Task: estimate the DFT (r2SCAN) result for orthorhombic Al1 As3 Ga2 [Cmc21].
Answer: orientationally averaged effective hole mass (harmonic average) 0.205 m₀